Calculated properties

La,Cl-codoped polar orthorhombic Hf₀.₅Zr₀.₅O₂ (Pca2₁) with La on 6.25% of cation sites and Cl on 3.12% of anion sites, 0 GPa, one Hf₁₅Zr₁₅La₂O₆₂Cl₂ quasirandom supercell, spatially uniform +P to −P switching, cross-plane oxygen motion through Pbcm / r²SCAN+rVV10 (remark: this method missed its lab check; real films switch at far lower fields) / intrinsic coercive field from the maximum slope of the switching path, forward 13.3 MV/cm / intrinsic switching field from the maximum slope of the energy path, backward 12.1 MV/cm
clean (110) facet of rutile-structured SnO₂, ligand transfer O* + COCl2 → O-COCl* + Cl*, which hands Cl to a top Sn atom (originally bonded to 5 O), 1.29 nm^2 surface supercell / RPBE//r²SCAN+rVV10 (remark: not checked against measurements; sensitive to the slab's thickness) / ETS − EIS 0.39 eV / saddle-point energy relative to the separated reactants 0.40 eV / reverse activation energy 1.80 eV
α-cristobalite SiO₂(101) with a single-silanol density of 4.9 nm⁻², band of the bend of OH bonded to Si (mixed with the motion of the slab's own bonds; Si-O stretch of OH bonded to Si; the lower in wavenumber of 2 such; one mode per cell) at the reacting site after the step Mg-O-H* + HfCl4 → Mg-O-HfCl3* + HCl (earlier: MgCp2 binds at O-H and loses Cp as CpH, then H2O replaces the grafted group's Cp with OH, releasing CpH), supercell cross-section 1.6 nm² / rev-vdW-DF2 (remark: not checked against measurements; the product may have lower forms; less sure, as it couples to atoms that were held) / infrared band strength per cell for out-of-plane polarisation 4.2 km/mol
c-In₂O₃, Ga(In)–Oᵢ pair, charge +1, spin 1/2, on the In site with 6 O at a mean 2.19 Å, about C1 symmetry, nucleus: In with 6 O at 2.13 to 2.24 Å, 4.7 Å from the atom with the most spin / DD-PBE0 on HSE06 geometries (remark: the isotropic part lacks core polarization) / isotropic hyperfine coupling constant a_iso for ¹¹⁵In -7.62 MHz / axial component of the ¹¹⁵In hyperfine tensor, (A∥ − a_iso)/2 1.12 MHz
wurtzite ZnO, Ag(Zn)–In(Zn) pair, lowest-energy configuration for each charge state / r2SCAN meta-GGA (remark: its two charges lie on unlike sites or axes; not checked against measurements) / (+/0) charge transition level above the VBM 0.14 eV / rate of change with pressure of ET − EV for the (+1/0) level -4 meV/GPa / pressure dependence of the (+1/0) level depth below EC, d(EC − ET)/dP 14 meV/GPa
γ-InSe (R3m) with 6.25 at.% of the In sublattice occupied by Sn (1.1×10^21 cm^-3), bulk van der Waals crystal, ordered neutral dopants on the site next to 3 Se and 1 In in the layer's upper half along z, lattice fixed at undoped-host r2SCAN+rVV10 values, 3m site, without spin-orbit coupling / HSE06 on r²SCAN+rVV10 geometries (remark: not checked against measurements; another form is close in energy, and other methods may prefer it; its carriers are neither clearly free nor bound) / ΔE_VBM (doped minus undoped, host cores aligned) -0.057 eV / spectral weight retained by the valence band edge 98 % / Sn-projected weight of the valence-band edge 1.4 %
O vacancy near the SiO₂/Si₀.₇₅Ge₀.₂₅(001) interface, Si₀.₇₅Ge₀.₂₅ coherently strained to Si, 0.9 Å into the Si0.75Ge0.25 from interface 1, total charge 0, reaction: Si-Si + H2O → Si-OH + H-Si / r²SCAN+rVV10 (remark: one path at one site in one model; the bonds that change differ from those named; the reactants have a lower arrangement; not checked against measurements) / ΔE‡ (forward) 0.35 eV / reaction energy -1.12 eV
zinc-blende InP [F-43m], B on P's site, neutral, 2 unpaired electrons, 1e20 defects/cm³ / PBEsol (partly with r²SCAN force constants) + T-matrix and Boltzmann transport (remark: the same calculation in r2SCAN missed its lab check; leaves out scattering by the defect's spin or reorientation; rough, as its electronic state depends on the k-points; sensitive to a small gap between the defect's levels) / κ_lat at 300 K with the defects modeled as pure mass disorder 48.0 W/m·K / LTC at 300 K with the defect modelled solely by changes in interatomic force constants 21.2 W/m·K
Zn2SnO4 (P4122) with Ce on 6.25% of the Zn sites (1.5×10²¹ cm⁻³), periodic array of neutral dopants, site beside 4 O, at the undoped r2SCAN lattice, site symmetry 2, no spin-orbit coupling / r2SCAN meta-GGA (remark: the same calculation in HSE06 missed its lab check) / theoretical doping-induced change in the separation of the host-like conduction and valence band edges 0.149 eV
bare monoclinic HfO2(-111), surface Hf atom (bonded to 6 O, and to C of the adsorbate; 1.3 Å below the adsorbate-free surface's top heavy atom) beside intact adsorbed hexafluorobutadiene, coverage 0.76 per nm² / PBEsol ΔSCF on r²SCAN+rVV10 geometries (remark: its lab check passed, but had no case like this; its calibration, in a metal, may not carry over; at best metastable, as a reacted form is lower; less sure for a transition metal in a compound) / binding energy Eb of the hafnium 4f7/2 level with respect to the vacuum level of the surface without adsorbates (calibrated to one measured line) 20.92 eV
gaseous InMe3(NCMe), name: (acetonitrile)trimethylindium / binary-encounter-Bethe (BEB) theory on G0W0 levels//ωB97X-D3(BJ) (remark: not checked against measurements) / energy of the electron-impact ionisation cross-section maximum 72 eV
bromellite (BeO), B(Be)–Li(Be) pair, charge 0, atom: B with 4 O at 1.45 to 1.53 Å, part of the defect / r2SCAN meta-GGA / QTAIM atomic charge of B in the ground state 2.37 e